DFT results

Task: estimate the transition-state theory on rev-vdW-DF2//r²SCAN+rVV10 result for trichloro(cyclopentadienyl)hafnium adsorbed on a full inhibitor layer of butanethiol (bound by BuSH + OH* → C4H9S* + H2O; 3.3 per nm²) on amorphous HfO2 with 6.7 OH per nm² (1.19 nm² cell, gas at 10 Pa) (remark: not checked against measurements; one patch of a glass that a learned potential made; with estimated vibrations).
Answer: log10 of the equilibrium fractional coverage by the intact molecule, ignoring reactions (250 °C) -3.7